compound & space group & method & result \\
\hline
CaAl2ZrO6 & R3 & SG4 & directional harmonic mean hole mass ⟨1/m_h*⟩⁻¹ 1.784 m0 \\
AuPdCuSn & I-4m2, no. 119 & DFT (PBEsol) & second-order elastic constant C13 141.7 GPa; second-order elastic constant C33 167.9 GPa; second-order elastic constant C44 35.84 GPa; intraband plasma frequency ω_p (isotropic average) 7.179 eV; intraband plasma frequency ω_p (E ∥ ab) 6.803 eV; Drude plasma frequency for light polarized along c 7.878 eV \\
LaPdGaAl2 & Imm2 & DFT (PBEsol) & longitudinal acoustic velocity (polycrystalline average) 4.906 km/s; polycrystalline transverse sound velocity 2.629 km/s; elastic-constant Debye temperature T_D 322.8 K \\
MgCdZn2S4 & I-4, no. 82 & DFT (r2SCAN) & density ρ 3.790 g/cc; nearest-neighbor distance averaged over all atoms 2.379 Å; a-axis length 5.603 Å; c lattice constant 11.05 Å; average nearest-neighbor distance around Cd (CN = 4) 2.535 Å; average nearest-neighbor distance around Mg (CN = 4) 2.449 Å \\